Calculated properties

| Compound | Space group | Case | Method | Remark | Result |
|---|---|---|---|---|---|
| reaction MoCp(CO)2(NO)* → Mo(cyclo[CCHCHCHCH])(CO)2(NO)* + H* on Mo(321) | - | - | harmonic transition-state theory on rev-vdW-DF2 | this method missed its lab check on barriers; an adsorbate's ring lies on the surface, and has nearly left its metal; it probably has a faster way to split | log10 kb (s⁻¹ per site, unit coverages) at 300 °C -2.4 |
| amorphous Ga-Zn oxide (Ga:Zn = 5:1) | - | O atom (neighbours Ga at 1.77 Å (which has 4 O), Ga at 1.90 Å (5 O); 3.57 Å from the defect) at an O vacancy holding one H (charge -1; as H on metal; the missing O was bonded to 3 Ga; nearest metals Ga at 1.6 Å, Ga at 2.1 Å, Ga at 2.2 Å, Zn at 3.2 Å and Ga at 3.6 Å) | r²SCAN | such values missed their lab check; a learned potential made the glass; metals trap two of the electrons | ¹⁷O quadrupolar coupling constant C_Q -6.64 MHz; asymmetry parameter of the nuclear quadrupole interaction 0.28 |
| clean NiSi(010) surface (indexed in Pnma with b as the shortest axis) | - | C atom (bonded to 3 H and B) of intact adsorbed BMe3, adsorbed at a surface density of 0.89 × 10¹⁴ per cm² | PBEsol ΔSCF on r²SCAN+rVV10 geometries | its lab check passed, but had no case like this; the thin slab distorts; the surface is metastable, as it has a lower form | C 1s BE (vs. EF, one-point calibration to experiment) 283.70 eV |
| zinc blende AlN with Ga on 8.33% of the cation sites and Lu on 8.33% of the cation sites | - | stress-free, one quasi-random Al40Ga4Lu4N48 cell | r²SCAN+rVV10 | not checked against measurements | lattice parameter a 4.436 Å |
| bare monoclinic HfO2(-111) | - | O atom (bonded to C and Si, and to Hf of the surface; one of 3 alike) of intact adsorbed Si(OEt)4, coverage 0.76 per nm² | r²SCAN on r²SCAN+rVV10 geometries | - | ground-state partial charge on O from Bader analysis -1.36 e; net Bader charge of the core-ionized oxygen atom, core-hole charge included -0.80 e; number of electrons gained by the adsorbate on core-hole formation from Bader analysis, which overestimates the charge transfer 0.17; peak-to-peak variation of the initial-state oxygen 1s shift among like atoms 0.30 eV |
| Co(CH₂CHCH₂)(CO)₃* → Co(CH₂CHCH)(CO)₃* + H* on the Si-terminated CoSi₂(111) surface with 5.4 CH₃/nm² preadsorbed | - | slab area 1.49 × 10⁻¹⁴ cm² per cell | harmonic transition-state theory on optB88-vdW//rev-vdW-DF2 | the same calculation in rev-vdW-DF2 missed its lab check on clean surfaces' barriers; the surface itself rearranges; any barrier to entering the layer is left out; may be too fast, as any rise to the separated fragments isn't counted | log10 of the probability of reaction per impinging gas molecule at 300 °C, provided the layer does not block it -2.9 |
| zinc blende AlP | F-43m | Pd at an interstitial site (Pdᵢ), Δμi = 0 for all elements, relative to the elemental phases | rev-vdW-DF2 with HSE06 band edges | a lower state may be missing; not checked against measurements | formation energy for EF in the middle of the band gap 0.79 eV; most stable charge state with the Fermi level at midgap 0.00 e |
| amorphous SiO2 with 4.1 F per nm² | - | ligand transfer F* + Ga(NMe2)3 → NMe2* + GaF(NMe2)2, which hands NMe2 to a top Si atom (originally bonded to 3 O and 1 F), 1.45 nm² cell | HSE06-D3(BJ)//r²SCAN+rVV10 | r2SCAN+rVV10 missed its lab check on barriers; a lower path may exist; one patch of a glass that a learned potential made; the saddle may be that of another motion; the surface is metastable, as it has a lower form | ΔE‡ relative to the adsorbed state 0.62 eV; ETS relative to the separated reactants -0.19 eV; reverse barrier (from the adsorbed state) 1.00 eV |